First-principles data

r2SCAN gives an AuZr/a-HfSiO4 stack (remark: a learned potential made the glass) a work function Φ of the detached electrode of 3.51 eV and a W_sep (unrelaxed) of 1.85 J/m^2.

r2SCAN predicts that a Tc3Al/a-ZrO2 stack (remark: a learned potential made the glass) has a work function Φ of the detached electrode of 4.21 eV and a W_sep (unrelaxed) of 2.43 J/m^2.

r2SCAN gives an Al3In/a-ZrO2 stack (remark: a learned potential made the glass) a work function Φ of the detached electrode of 4.11 eV and a W_sep (unrelaxed) of 1.90 J/m^2.

r2SCAN predicts that a MnTi/a-HfO2 stack (remark: a learned potential made the glass) has a work function Φ of the detached electrode of 3.51 eV and a W_sep (unrelaxed) of 3.53 J/m^2.

r2SCAN gives a CoNb/a-Al2O3 stack (remark: a learned potential made the glass) a work function Φ of the detached electrode of 3.74 eV and a W_sep (unrelaxed) of 2.71 J/m^2.

r2SCAN gives a NbSb/a-Al2O3 stack (remark: a learned potential made the glass) a work function Φ of the detached electrode of 4.51 eV and a W_sep (unrelaxed) of 0.354 J/m^2.

r2SCAN predicts that a titanium trialuminide/a-Al2O3 stack (remark: a learned potential made the glass) has a work function Φ of the detached electrode of 4.16 eV and a W_sep (unrelaxed) of 1.55 J/m^2.

r2SCAN predicts that a LaPt/a-HfSiO4 stack (remark: a learned potential made the glass) has a work function Φ of the detached electrode of 2.45 eV and a W_sep (unrelaxed) of 2.08 J/m^2.

r2SCAN predicts that a Ta3Mo/a-ZrO2 stack (remark: a learned potential made the glass) has a work function Φ of the detached electrode of 4.03 eV and a W_sep (unrelaxed) of 3.67 J/m^2.

r2SCAN gives an AlSi/a-HfO2 stack (remark: a learned potential made the glass) a work function Φ of the detached electrode of 4.16 eV and a W_sep (unrelaxed) of 2.35 J/m^2.

r2SCAN gives a titanium/a-HfSiO4 stack (remark: a learned potential made the glass) a work function Φ of the detached electrode of 3.51 eV and a W_sep (unrelaxed) of 3.52 J/m^2.

r2SCAN gives a Sc3Al/a-ZrO2 stack (remark: a learned potential made the glass) a work function Φ of the detached electrode of 3.18 eV and a W_sep (unrelaxed) of 4.47 J/m^2.

r2SCAN gives a CdNi/a-Al2O3 stack (remark: a learned potential made the glass) a work function Φ of the detached electrode of 3.89 eV and a W_sep (unrelaxed) of 0.656 J/m^2.

r2SCAN gives Au3Ni on amorphous HfO2 (remark: a learned potential made the glass) a work function Φ of the detached electrode of 5.00 eV and a W_sep (unrelaxed) of 0.907 J/m^2.

r2SCAN gives Au3Ga on amorphous HfO2 (remark: a learned potential made the glass) a work function Φ of the detached electrode of 4.66 eV and a W_sep (unrelaxed) of 1.03 J/m^2.

r2SCAN gives Ti3Al on amorphous Al2O3 (remark: a learned potential made the glass) a work function Φ of the detached electrode of 3.59 eV and a W_sep (unrelaxed) of 2.94 J/m^2.

r2SCAN gives a V3Nb/a-ZrO2 stack (remark: a learned potential made the glass) a work function Φ of the detached electrode of 3.84 eV and a W_sep (unrelaxed) of 3.60 J/m^2.

r2SCAN gives Hf3Sr on amorphous ZrO2 (remark: a learned potential made the glass) a work function Φ of the detached electrode of 2.79 eV and a W_sep (unrelaxed) of 3.22 J/m^2.

r2SCAN gives an indium/a-HfO2 stack (remark: a learned potential made the glass) a work function Φ of the detached electrode of 3.90 eV and a W_sep (unrelaxed) of 0.403 J/m^2.

r2SCAN predicts that Ti3Ir on amorphous ZrO2 (remark: a learned potential made the glass) has a work function Φ of the detached electrode of 3.61 eV and a W_sep (unrelaxed) of 4.51 J/m^2.

r2SCAN predicts that Hf3Lu on amorphous ZrO2 (remark: a learned potential made the glass) has a work function Φ of the detached electrode of 3.43 eV and a W_sep (unrelaxed) of 4.34 J/m^2.

r2SCAN gives a BaCu/a-ZrO2 stack (remark: a learned potential made the glass) a work function Φ of the detached electrode of 2.34 eV and a W_sep (unrelaxed) of 2.53 J/m^2.

r2SCAN gives an In3Ti/a-ZrO2 stack (remark: a learned potential made the glass) a work function Φ of the detached electrode of 3.88 eV and a W_sep (unrelaxed) of 0.879 J/m^2.

r2SCAN gives a La3Cu/a-HfO2 stack (remark: a learned potential made the glass) a work function Φ of the detached electrode of 2.72 eV.

r2SCAN gives an AlPt/a-HfO2 stack (remark: a learned potential made the glass) a work function Φ of the detached electrode of 4.38 eV and a W_sep (unrelaxed) of 2.06 J/m^2.

r2SCAN predicts that a chromium/a-ZrO2 stack (remark: a learned potential made the glass) has a work function Φ of the detached electrode of 4.09 eV and a W_sep (unrelaxed) of 3.36 J/m^2.

r2SCAN predicts that Co on amorphous HfO2 (remark: a learned potential made the glass) has a work function Φ of the detached electrode of 4.31 eV and a W_sep (unrelaxed) of 2.12 J/m^2.

r2SCAN gives a tantalum trialuminide/a-HfO2 stack (remark: a learned potential made the glass) a work function Φ of the detached electrode of 4.18 eV and a W_sep (unrelaxed) of 2.03 J/m^2.